Task: estimate the r2SCAN result for PdAu$_3$Ga$_3$ (space group C2/m).
Answer: reflectance at 450 nm 61 %, reflectance at 550 nm 65 %, reflectance at 633 nm 66 % and reflectance at 650 nm 67 %